Simulation summary

Crystal & Theory & Remark & Mass density ρ$_m$ [g/cm^3] & Elastic modulus [GPa] & Mean number of nearest neighbours & Bond length (mean) [angstrom] & ΔE$_f$ [eV atom⁻¹] \\
\hline
amorphous Ge38S33Te29 & r²SCAN+rVV10 & a learned potential made the glass & 4.246 & 22.8 & 2.77 & 2.449 & -0.109 \\